| Formula | System | Theory | Remark | Result |
|---|---|---|---|---|
| bare Ru(0001) surface | reaction Ti(NMe2)4 → C8H23N4Ti* + H* (by C-H scission; Ti(NMe2)4 = tetrakis(dimethylamido)titanium) at a full inhibitor layer of bis(dimethylamino)dimethylsilane (bound by SiMe2(NMe2)2 → SiC6H17N2* + ½ H2; 1.9 per nm²), 1.57 nm² surface unit cell | r²SCAN+rVV10 | not checked against measurements; the inhibitors move aside, over an unknown barrier | E$_{TS}$ − E(separated reactants) 0.52 eV; activation energy E$_{a}$ referenced to the adsorbed state 1.22 eV; transition-state energy difference between the inhibited and uninhibited surfaces (inhibited − uninhibited, each at its best site) 3.87 eV; energy change of reaction from isolated reactants to adsorbed products 0.04 eV |
| a-HfO$_{2}$ with a surface OH coverage of 6.7 per nm² | reaction [C2H3O2]* + Hf(MeCp)2Me(OMe) → Me* + [C2H3O2]Hf(MeCp)2(OMe)* (Hf(MeCp)2Me(OMe) = methoxo(methyl)bis(methylcyclopentadienyl)hafnium) at a full inhibitor layer of acetic acid (bound by AcOH + OH* → C2H3O2* + H2O; 6.7 per nm²), less one molecule per cell,, 1.19 nm² surface unit cell | ωB97M-V//r²SCAN+rVV10 | not checked against measurements; one patch of a glass that a learned potential made | E$_{TS}$ − E(separated reactants) 0.77 eV; activation energy E$_{a}$ referenced to the adsorbed state 1.65 eV; energy change of reaction from isolated reactants to adsorbed products 0.27 eV |
| Cu$_{2}$O(100) with 5.6 bridging OH/nm² (model of native copper oxide) | reaction [C4H9O3P]H* + Hf(NMe2)4 → [C4H9O3P]Hf(NMe2)3* + HNMe2 (Hf(NMe2)4 = tetrakis(dimethylamido)hafnium) at a full inhibitor layer of butylphosphonic acid (bound by BuPO3H2 + OH* → PC4H10O3* + H2O; 5.6 per nm²), less one molecule per cell,, 1.43 nm² surface unit cell | HSE06-D3(BJ)//r²SCAN+rVV10 | not checked against measurements; a higher saddle may lie on the way; a surface atom is drawn up, over an unknown barrier; includes a rearrangement of the surface; the reference layer relaxed to a lower form; the top may be a constrained point on the way into the layer | E$_{TS}$ − E(separated reactants) 2.20 eV |
| clean β-Ga$_{2}$O$_{3}$(010) | ligand transfer O* + MoF6 → O-MoF5* + F*, which hands F to a top Ga atom (originally bonded to 3 O), surface unit cell of 1.37 nm² | rev-vdW-DF2//r²SCAN+rVV10 | not checked against measurements; the surface is metastable, as it has a lower form | transition-state energy vs. reactants at infinite separation -1.75 eV; reverse activation barrier, E$_{a}$,rev 0.30 eV |
| a-Al$_{2}$O$_{3}$ with a surface OH coverage of 7.2 per nm² | reaction [C5H7O2]* + Ru(EtCp)2 → EtCp* + [C5H7O2]Ru(EtCp)* (Ru(EtCp)2 = bis(ethylcyclopentadienyl)ruthenium) at a full inhibitor layer of acetylacetone (enol) (bound by Hacac + OH* → C5H7O2* + H2O; 3.6 per nm²), less one molecule per cell,, 1.11 nm² surface unit cell | r²SCAN+rVV10 | not checked against measurements; from a constrained structure, not a true saddle; one patch of a glass that a learned potential made; the slab has a lower form | E$_{TS}$ − E(separated reactants) 5.35 eV; activation energy E$_{a}$ referenced to the adsorbed state 6.11 eV |
| amorphous SiO2 with 4.1 OH per nm² | reaction O-H* + MoOCl4 → O-MoOCl3* + HCl at a full inhibitor layer of butylphosphonic acid (bound by BuPO3H2 + OH* → PC4H10O3* + H2O; 3.4 per nm²), 1.45 nm² cell | HSE06-D3(BJ)//r²SCAN+rVV10 | not checked against measurements; from a constrained structure, not a true saddle; one patch of a glass that a learned potential made; the slab has a lower form; the true top may be higher | E$_{TS}$ − E(separated reactants) 2.32 eV; activation energy E$_{a}$ referenced to the adsorbed state 3.28 eV; transition-state energy difference between the inhibited and uninhibited surfaces (inhibited − uninhibited, each at its best site) 2.73 eV |
| a-SiCN:H (39 at.% H, Si$_{36}$N$_{22}$C$_{28}$H$_{54}$) | reaction Si-CH3 + HCl → Si-Cl + CH4 of one molecule with one Si-CH3 bond, single typical site: bond length 1.87 Å, Si under attack with 1 H and 3 C neighbors, departing C with 3 H and 1 Si neighbors at 105°, 113° and 114° to the bond | r²SCAN on r²SCAN+rVV10 geometries | barely checked against measurements; the glass is a bond-switching model; probably about 0.2 eV too low, to judge by coupled cluster on molecules; the highest of 2 saddles; a higher saddle may lie on the way | reaction barrier measured from the free molecule and the empty glass 1.25 eV; activation barrier ΔE‡ referenced to the molecule's most stable precursor state at the bond 1.59 eV |
| bare W(110) | reaction [C4H7O]* + HfCp2Me2 → Me* + [C4H7O]Hf(C5H5)2Me* (HfCp2Me2 = bis(cyclopentadienyl)dimethylhafnium) at a full inhibitor layer of butanal (bound by butanal → C4H7O* + ½ H2; 4.0 per nm²), less one molecule per cell,, 1.48 nm² cell | rev-vdW-DF2//r²SCAN+rVV10 | not checked against measurements | E$_{TS}$ − E(separated reactants) 0.38 eV; activation energy E$_{a}$ referenced to the adsorbed state 1.14 eV; energy change of reaction from isolated reactants to adsorbed products -1.07 eV |
| bare Cu(111) surface | reaction [C6H6N]* + Ru(EtCp)2 → EtCp* + [C6H6N]Ru(EtCp) (Ru(EtCp)2 = bis(ethylcyclopentadienyl)ruthenium) at a full inhibitor layer of aniline (bound by aniline → C6H6N* + ½ H2; 5.4 per nm²), 1.48 nm² surface unit cell | rev-vdW-DF2//r²SCAN+rVV10 | not checked against measurements; a surface atom is drawn up, over an unknown barrier; from a constrained structure, not a true saddle | E$_{TS}$ − E(separated reactants) 2.62 eV; activation energy E$_{a}$ referenced to the adsorbed state 3.04 eV |
| β-Si$_{3}$N$_{4}$(0001) with 6.0 × 10¹⁴ cm⁻² OH and 6.0 × 10¹⁴ cm⁻² NH | reaction O-[C3H9Si]* + Ru(EtCp)2 → O-Ru(EtCp)* + [C3H9Si]EtCp (Ru(EtCp)2 = bis(ethylcyclopentadienyl)ruthenium) at a full inhibitor layer of (dimethylamino)trimethylsilane (bound by SiMe3(NMe2) + H* → SiC3H9* + C2H7N; 2.0 per nm²), 1.50 nm² surface unit cell | HSE06-D3(BJ)//r²SCAN+rVV10 | not checked against measurements; from a constrained structure, not a true saddle; the slab has a lower form | E$_{TS}$ − E(separated reactants) 4.86 eV; activation energy E$_{a}$ referenced to the adsorbed state 5.55 eV |
| TiN(111) with a full monolayer of O at the next-layer N lattice sites and 1/3 ML H bonded to O | reaction O-[C5H13O2Si]* + HfCl4 → O-HfCl3* + [C5H13O2Si]Cl at a full inhibitor layer of trimethoxy(propyl)silane (bound by Si(nPr)(OMe)3 + H* → SiC5H13O2* + CH4O; 1.8 per nm²), 1.62 nm² surface unit cell | r²SCAN+rVV10 | not checked against measurements; from a constrained structure, not a true saddle | E$_{TS}$ − E(separated reactants) 3.48 eV; activation energy E$_{a}$ referenced to the adsorbed state 4.09 eV |
| amorphous Ta2O5 with 4.7 OH per nm² | reaction MoCl5 → MoCl4* + Cl* at a full inhibitor layer of butylphosphonic acid (bound by BuPO3H2 + OH* → PC4H10O3* + H2O; 4.7 per nm²), 1.27 nm² cell | HSE06-D3(BJ)//r²SCAN+rVV10 | not checked against measurements; from a constrained structure, not a true saddle; one patch of a glass that a learned potential made; the slab has a lower form | E$_{TS}$ − E(separated reactants) 4.52 eV; activation energy E$_{a}$ referenced to the adsorbed state 5.23 eV |